Calculated properties

We ran r²SCAN on BaIrAl$_{2}$ (space group Cmcm) and found that its phonon cutoff energy is 47 meV.